[r²SCAN] Sc5Zn2Bi (space group I4/mcm): E_f = -0.4 eV/atom